Sc2GeHfO7 (space group #8), under biaxial strain of +1% in the (001) plane by r²SCAN => theoretical band gap 4.97 eV
Ge3Si (space group P-4m2), -1% biaxial strain in the (100) plane by HSEsol => theoretical band gap 0.80 eV